formula	space group	method	static dielectric constant
GaNa₂S₄Y	I4̄, no. 82	DFT (r2SCAN)	7.1